Calculated properties

r2SCAN+rVV10 gives polar orthorhombic (Pca2_1) HfO₂, Al on 6.25% of cation sites, compensating O vacancies on 1.56% of O sites, uncompensated O vacancies on 1.56% of O sites (stress-free, one quasi-random Hf30Al2O62 cell) an ECN(Al) of 5.1, an average length of bonds to Al of 1.905 Å, an ECN(Hf) of 6.5, an average length of bonds to Hf of 2.124 Å, an ECN(O) of 3.3 and an average length of bonds to O of 2.107 Å.
r2SCAN+rVV10 gives vacancy-compensated Al-doped HfO₂ (monoclinic, P21/c) with 12.5% Al on cation sites and 3.12% vacancies on O sites (clamped to the polar phase's (111) plane at +2% biaxial strain, in its own lowest orientation, one quasi-random Hf28Al4O62 cell) (remark: the monoclinic phase is strongly distorted) an ECN(Al) of 4.7, an average length of bonds to Al of 1.853 Å, an ECN(Hf) of 5.9, an average length of bonds to Hf of 2.101 Å, an ECN(O) of 2.9 and an average length of bonds to O of 2.062 Å.
r2SCAN+rVV10 predicts that layered hexagonal Al₀.₈₃Sc₀.₁₇N doped with 12.5 cat% Y, held flat (stress-free, one quasi-random Al34Sc8Y6N48 cell) has an ECN(Al) of 4.4, an average length of bonds to Al of 1.974 Å, an ECN(Y) of 4.8, an average length of bonds to Y of 2.225 Å, an ECN(Sc) of 4.8 and an average length of bonds to Sc of 2.114 Å.
r2SCAN+rVV10 gives layered hexagonal AlN doped with 20.8 cat% Sc, held flat (stress-free, one quasi-random Al38Sc10N48 cell) an ECN(Al) of 4.6, an average length of bonds to Al of 1.965 Å, an ECN(Sc) of 4.9, an average length of bonds to Sc of 2.094 Å, an ECN(N) of 4.6 and an average length of bonds to N of 1.987 Å.
r2SCAN+rVV10 gives wurtzite-type AlN with boron substituted on 16.7% of the cation sites ((0001) film at +1% biaxial strain, one quasi-random Al40B8N48 cell) an ECN(Al) of 4.0, an average length of bonds to Al of 1.886 Å, an ECN(B) of 3.9, an average length of bonds to B of 1.656 Å, an ECN(N) of 3.7 and an average length of bonds to N of 1.823 Å.
r2SCAN+rVV10 predicts that monoclinic P21/c ZrO₂ with 6.25% Al substitution on the cation sublattice and, on the O sublattice, 1.56% charge-compensating plus 1.56% uncompensated vacancies (stress-free, one quasi-random Zr30Al2O62 cell) has an ECN(Al) of 5.2, an average length of bonds to Al of 1.916 Å, an ECN(Zr) of 6.4, an average length of bonds to Zr of 2.133 Å, an ECN(O) of 3.3 and an average length of bonds to O of 2.117 Å.
r2SCAN+rVV10 gives wurtzite-type AlN with lutetium substituted on 16.7% of the cation sites ((0001) film at +2% biaxial strain, one quasi-random Al40Lu8N48 cell) an ECN(Al) of 4.0, an average length of bonds to Al of 1.920 Å, an ECN(Lu) of 4.1, an average length of bonds to Lu of 2.174 Å, an ECN(N) of 3.8 and an average length of bonds to N of 1.939 Å.
r2SCAN+rVV10 gives layered hexagonal AlN doped with 4.17 cat% Er, held flat (stress-free, one quasi-random Al46Er2N48 cell) an ECN(Al) of 4.6, an average length of bonds to Al of 1.950 Å, an ECN(Er) of 4.9, an average length of bonds to Er of 2.173 Å, an ECN(N) of 4.6 and an average length of bonds to N of 1.955 Å.
r2SCAN+rVV10 gives layered hexagonal (held flat) AlN with In on 8.33% of the cation sites (clamped to the wurtzite phase's (0001) plane at +2% biaxial strain, one quasi-random Al44In4N48 cell) an ECN(Al) of 3.8, an average length of bonds to Al of 1.869 Å, an ECN(In) of 4.3, an average length of bonds to In of 2.087 Å, an ECN(N) of 3.7 and an average length of bonds to N of 1.878 Å.
r2SCAN+rVV10 gives zinc blende AlN co-doped with 12.5% Ca and 12.5% Si on the cation sites (stress-free, one quasi-random Al36Ca6Si6N48 cell) an ECN(Al) of 3.9, an average length of bonds to Al of 1.898 Å, an ECN(Si) of 3.9, an average length of bonds to Si of 1.774 Å, an ECN(Ca) of 4.0 and an average length of bonds to Ca of 2.231 Å.
r2SCAN+rVV10 gives planar-constrained hexagonal h-AlN with 6.25% of the cations replaced by Zn and 2.08% by Mo (stress-free, one quasi-random Al44Zn3MoN48 cell) an ECN(Al) of 4.6, an average length of bonds to Al of 1.943 Å, an ECN(Zn) of 4.6, an average length of bonds to Zn of 2.053 Å, an ECN(Mo) of 4.5 and an average length of bonds to Mo of 1.925 Å.
r2SCAN+rVV10 predicts that halite-type Al₀.₆₇Sc₀.₃₃N with indium replacing 2.08% of the host cations (stress-free, one quasi-random Al31Sc16InN48 cell) has an ECN(Al) of 5.8, an average length of bonds to Al of 2.070 Å, an ECN(Sc) of 5.9, an average length of bonds to Sc of 2.165 Å, an ECN(In) of 5.9 and an average length of bonds to In of 2.198 Å.
r2SCAN+rVV10 predicts that wurtzite Al0.75Sc0.25N with O on 6.25% of the anion sites and compensating vacancies on 2.08% of the cation sites (stress-free, one quasi-random Al35Sc12N45O3 cell) has an ECN(Al) of 4.0, an average length of bonds to Al of 1.895 Å, an ECN(Sc) of 4.1, an average length of bonds to Sc of 2.073 Å, an ECN(N) of 3.8 and an average length of bonds to N of 1.927 Å.
r2SCAN+rVV10 predicts that Al-doped tetragonal (P42/nmc) HfO₂ with Al on 18.8% of cation sites and compensating vacancies on 4.69% of O sites (stress-free, one quasi-random Hf26Al6O61 cell) (remark: the tetragonal cell is distorted, and is tetragonal only on average) has an ECN(Al) of 4.6, an average length of bonds to Al of 1.849 Å, an ECN(Hf) of 6.5, an average length of bonds to Hf of 2.121 Å, an ECN(O) of 3.1 and an average length of bonds to O of 2.058 Å.
r2SCAN+rVV10 predicts that HfO₂ (polar orthorhombic Pca2₁) doped with Al on 6.25% of the cation sublattice and charge-balanced by vacancies on 1.56% of O sites ((111) film at 0% biaxial strain, one quasi-random Hf30Al2O63 cell) has an ECN(Al) of 5.0, an average length of bonds to Al of 1.901 Å, an ECN(Hf) of 6.6, an average length of bonds to Hf of 2.122 Å, an ECN(O) of 3.3 and an average length of bonds to O of 2.106 Å.
r2SCAN+rVV10 gives wurtzite-type Al₀.₇₅Sc₀.₂₅N with lanthanum substituted on 16.7% of the cation sites ((0001) film at -1% biaxial strain, one quasi-random Al28Sc12La8N48 cell) an ECN(Al) of 3.9, an average length of bonds to Al of 1.916 Å, an ECN(La) of 4.0, an average length of bonds to La of 2.337 Å, an ECN(Sc) of 4.0 and an average length of bonds to Sc of 2.100 Å.
r2SCAN+rVV10 gives zb-AlN with 6.25% of the cations replaced by Be and 2.08% of the N sites left vacant for charge compensation (stress-free, one quasi-random Al45Be3N47 cell) an ECN(Al) of 3.9, an average length of bonds to Al of 1.885 Å, an ECN(Be) of 3.3, an average length of bonds to Be of 1.740 Å, an ECN(N) of 3.9 and an average length of bonds to N of 1.875 Å.
r2SCAN+rVV10 gives wurtzite-type AlN with chromium substituted on 33.3% of the cation sites (stress-free, one quasi-random Al32Cr16N48 cell) an ECN(Al) of 4.0, an average length of bonds to Al of 1.887 Å, an ECN(Cr) of 4.0, an average length of bonds to Cr of 1.958 Å, an ECN(N) of 3.9 and an average length of bonds to N of 1.907 Å.
r2SCAN+rVV10 gives planar-constrained hexagonal h-AlN with 8.33% of the cations replaced by Zn and 8.33% by Si (clamped to the wurtzite phase's (0001) plane at 0% biaxial strain, one quasi-random Al40Zn4Si4N48 cell) an ECN(Al) of 3.5, an average length of bonds to Al of 1.820 Å, an ECN(Zn) of 3.3, an average length of bonds to Zn of 1.893 Å, an ECN(Si) of 3.4 and an average length of bonds to Si of 1.726 Å.
r2SCAN+rVV10 predicts that wurtzite-type Al₀.₆₇Sc₀.₃₃N with boron substituted on 16.7% of the cation sites ((0001) film at +1% biaxial strain, one quasi-random Al24Sc16B8N48 cell) has an ECN(Al) of 3.9, an average length of bonds to Al of 1.899 Å, an ECN(Sc) of 4.2, an average length of bonds to Sc of 2.104 Å, an ECN(B) of 2.9 and an average length of bonds to B of 1.504 Å.
r2SCAN+rVV10 gives hexagonal Al₀.₆₇Sc₀.₃₃N (layered, basal planes fixed flat) with 12.5% Be cation-site occupancy and a compensating N-site vacancy fraction of 4.17% (stress-free, one quasi-random Al26Sc16Be6N46 cell) an ECN(Al) of 4.3, an average length of bonds to Al of 1.951 Å, an ECN(Sc) of 4.6, an average length of bonds to Sc of 2.099 Å, an ECN(Be) of 2.8 and an average length of bonds to Be of 1.778 Å.
r2SCAN+rVV10 predicts that monoclinic (P21/c) Hf0.5Zr0.5O2 with Al on 12.5% of the cation sites and F on 6.25% of the anion sites (stress-free, one quasi-random Hf14Zr14Al4O60F4 cell) has an ECN(Al) of 5.1, an average length of bonds to Al of 1.880 Å, an ECN(Hf) of 6.5, an average length of bonds to Hf of 2.118 Å, an ECN(Zr) of 6.4 and an average length of bonds to Zr of 2.124 Å.
r2SCAN+rVV10 gives cation-anion co-doped m-Hf₀.₅Zr₀.₅O₂ (P21/c), Al on 3.12% of cation sites, F on 1.56% of anion sites (stress-free, one quasi-random Zr16Hf15AlO63F cell) an ECN(Al) of 5.2, an average length of bonds to Al of 1.926 Å, an ECN(Hf) of 6.7, an average length of bonds to Hf of 2.126 Å, an ECN(Zr) of 6.6 and an average length of bonds to Zr of 2.136 Å.
r2SCAN+rVV10 gives zinc blende AlN with Nd on 33.3% of the cation sites (stress-free, one quasi-random Al32Nd16N48 cell) an ECN(Al) of 3.9, an average length of bonds to Al of 1.924 Å, an ECN(Nd) of 4.0, an average length of bonds to Nd of 2.321 Å, an ECN(N) of 3.1 and an average length of bonds to N of 1.959 Å.
r2SCAN+rVV10 gives sphalerite-structure Al₀.₆₇Sc₀.₃₃N:Y (4.17 at.% of cations) (stress-free, one quasi-random Al30Sc16Y2N48 cell) an ECN(Al) of 4.0, an average length of bonds to Al of 1.915 Å, an ECN(Sc) of 4.0, an average length of bonds to Sc of 2.077 Å, an ECN(Y) of 4.0 and an average length of bonds to Y of 2.197 Å.
r2SCAN+rVV10 predicts that wurtzite AlN co-doped with Mg (16.7% of cation sites) and Ti (16.7% of cation sites) (stress-free, one quasi-random Al32Mg8Ti8N48 cell) has an ECN(Al) of 3.9, an average length of bonds to Al of 1.894 Å, an ECN(Mg) of 3.9, an average length of bonds to Mg of 2.049 Å, an ECN(Ti) of 3.9 and an average length of bonds to Ti of 1.919 Å.
r2SCAN+rVV10 gives wurtzite-type AlN with scandium substituted on 8.33% of the cation sites ((0001) film at +1% biaxial strain, one quasi-random Al44Sc4N48 cell) an ECN(Al) of 4.0, an average length of bonds to Al of 1.903 Å, an ECN(Sc) of 4.0, an average length of bonds to Sc of 2.066 Å, an ECN(N) of 3.9 and an average length of bonds to N of 1.911 Å.
r2SCAN+rVV10 gives tetragonal (P42/nmc) ZrO2 with Al on 12.5% of the cation sites and compensating vacancies on 3.12% of the O sites, with the dopants filling adjacent cation planes in turn, normal to the polar phase's b axis (stress-free, Zr28Al4O62 cell) an ECN(Al) of 4.2, an average length of bonds to Al of 1.805 Å, an ECN(Zr) of 6.7, an average length of bonds to Zr of 2.152 Å, an ECN(O) of 3.1 and an average length of bonds to O of 2.091 Å.
r2SCAN+rVV10 gives wurtzite-type AlN with lutetium substituted on 33.3% of the cation sites (stress-free, one quasi-random Al32Lu16N48 cell) an ECN(Al) of 3.9, an average length of bonds to Al of 1.917 Å, an ECN(Lu) of 4.0, an average length of bonds to Lu of 2.165 Å, an ECN(N) of 3.6 and an average length of bonds to N of 1.962 Å.
r2SCAN+rVV10 predicts that rock salt AlN with Mg on 8.33% of the cation sites and Ta on 4.17% of the cation sites (stress-free, one quasi-random Al42Mg4Ta2N48 cell) has an ECN(Al) of 5.9, an average length of bonds to Al of 2.027 Å, an ECN(Ta) of 5.9, an average length of bonds to Ta of 2.061 Å, an ECN(Mg) of 6.0 and an average length of bonds to Mg of 2.114 Å.
r2SCAN+rVV10 predicts that the antipolar Pbca polymorph of HfO₂ co-substituted with aluminum (12.5% of metal sites) and cerium (6.25% of metal sites) and compensated by oxygen vacancies (3.12% of oxygen sites) (stress-free, one quasi-random Hf26Al4Ce2O62 cell) has an ECN(Al) of 5.0, an average length of bonds to Al of 1.891 Å, an ECN(Hf) of 6.7, an average length of bonds to Hf of 2.128 Å, an ECN(Ce) of 6.8 and an average length of bonds to Ce of 2.305 Å.
r2SCAN+rVV10 predicts that layered hexagonal AlN doped with 33.3 cat% Gd, held flat (clamped to the wurtzite phase's (0001) plane at +1% biaxial strain, one quasi-random Al32Gd16N48 cell) has an ECN(Al) of 3.5, an average length of bonds to Al of 1.872 Å, an ECN(Gd) of 4.2, an average length of bonds to Gd of 2.237 Å, an ECN(N) of 2.9 and an average length of bonds to N of 1.906 Å.